Simulation summary

- cubic CuSe$_{4}$V$_{2}$ (space group Fd$\bar{3}$m, no. 227): WC (remark: doubtful: it includes the strain energy of another functional's geometry) E$_{form}$ -0.56 eV atom⁻¹